Crystal & Symmetry & Case & Theory & Volume [Å³/atom] \\
\hline
Sc$_{5}$In$_{2}$N$_{7}$ & R$\bar{3}$m & (0001)-plane biaxial strain: +1.5% & PET-OMat-S (machine-learned potential) & 12 \\